## ordered In₀.₂Al₀.₈P in R3m
r2SCAN+SOC results
electron band mass: 0.34 m_0

## V2CuC in R-3m
r²SCAN results
formation energy: -0.3 eV per atom

## titanium gallium silicide TiGaSi in Cmcm, at 12 GPa
HSE06 results
N(E) within ~0.2 eV of E_F: 0.310 states/eV per atom

## intermetallic BaPt₃ in R-3m, -4.5% uniaxial strain along [11-20]
HSE12 results
minimum optical phonon frequency ω_min at the Γ point (imaginary modes negative): 27.83 1/cm

## indium aluminum telluride InAlTe₃ in P2₁/m
LDA results
mean atomic volume: 33 Å³/atom

## KAlSiO₄ in I-4, +2.4% biaxial strain in the (110) plane
HSE06 results
computed E_g: 6.2 eV

## BiSO in I4/mmm
PBEsol results
mean atomic volume: 19 Å³/atom

## HfTiBS in P-3m1
HSE06 results
computed E_g: 0.0 eV